Calculated properties

Formula  Space group  System  Functional  Result  measured
FeTi5Sb3  P63/mcm  -  r²SCAN  magnetic moment 0.14 μB/atom  -
Sc2SiSe5  P-1  -  r2SCAN+rVV10  formation energy -1.31 eV/atom  -
AlNi24Mn3Ge4  Pm-3m  -  r²SCAN  density 8.85 g/cm³; cohesive energy 4.62 eV/atom; states at Fermi level 0.591 per eV per atom  -
CaBe(CO3)2  C2/c  -  G0W0@r2SCAN  computed excess of the least direct gap over the band gap by G0W0, before the exciton 0.16 eV  -
AuMg  P42/mmc  -  r²SCAN  formation energy -0.54 eV/atom  -
orthorhombic dicobalt phosphide  -  double counting: fixed, kelvin: 600  PBEsol+DMFT at 600 K with a fixed double counting, paramagnetic  paramagnet's gap by DMFT 0.0 eV; mass enhancement by DMFT 1.50; electronic heat capacity coefficient γ by DMFT, per formula unit 10.0 mJ/(mol K²); paramagnet's largest lasting local moment along one axis by DMFT 0.30 μB; largest instantaneous local moment along one axis by DMFT 1.41 μB  -
LiBH4  P42/n  -  r²SCAN  magnetic moment 0.00 μB/atom  -
FeTaTi18C20  I4/m  -  r²SCAN  density 5.50 g/cm³; energy above competing phases 51 meV/atom; cohesive energy 7.11 eV/atom; states at Fermi level 0.19 per eV per atom  -
WTa3HfB5O20  I41md  -  HSE  formation energy -2.72 eV/atom  -
Os2Re2ScB3C2  P63/mmc  (10-10)-oriented surface  r²SCAN  work function 4.38 eV  -
Mo4MnCoNiB7N7SeS7Cl6  P3  -  r2SCAN+rVV10  computed band gap 0.00 eV  -
CoFe3Sc2  R-3m  -  r²SCAN  formation energy -0.25 eV/atom  -
VMn2Te5  C2/m  -  r2SCAN+rVV10  largest atomic moment 3.95 μB; magnetisation 0.51 T; size of the spin polarisation at Fermi level 85 %; lead of parallel spins over the best other order 25 meV per magnetic atom  -
spinel ZnIn2O4  Fd-3m  -  r²SCAN  shear modulus 64 GPa; Young's modulus 170 GPa  -
BaZr(BO3)2  R-3  -  r²SCAN  magnetic moment 0.00 μB/atom  -
Co2Pd3Ge3  P63/mcm  double counting: fixed, bands: r2scan, kelvin: 600  r2SCAN+DMFT at 600 K with a fixed double counting  magnetic ions' share of the states at the poorer edge of the gap by DMFT, taken as 0 if there is no gap or a wide band sets it 0.00 %  -
RhMnGe  P63/mmc  (10-13)-oriented surface  r²SCAN  surface energy 1.22 J/m2  -
B3NO6  P1  -  HSE  computed least direct gap 2.43 eV  -
K2LiAsF6  Pmmn  -  r²SCAN  volume 14.4 Å³/atom  -
Pd3Si  Pnma  no spin  r²SCAN  formation energy -0.61 eV/atom  Pd3Si (Pnma): formation enthalpy -252.3 kJ/mol
Pd2Fe  I4/mmm  -  PBEsol+DMFT at 600 K with a fixed double counting  magnetic ions' share of the states at the poorer edge of the gap by DMFT, taken as 0 if there is no gap or a wide band sets it 0.00 %; mean lasting moment of the Fe atoms by DMFT 2.89 μB  -
CuCdO2  Cmme  -  r2SCAN+U  largest atomic moment 0.59 μB; magnetisation 0.00 T; lead of parallel spins over the best other order -138 meV per magnetic atom  -
β-bismuth oxide  -  (1 0 0)-oriented surface  r²SCAN  surface energy 0.39 J/m2  -
NbInTe3  Amm2  -  r2SCAN+rVV10  formation energy -0.47 eV/atom  -